DFT results

[DFT (PBE)] ordered CrMo0.5W0.5N2 (Fmm2) (remark: doubtful): average distance between Mo and its 6 nearest neighbours = 2.143 angstrom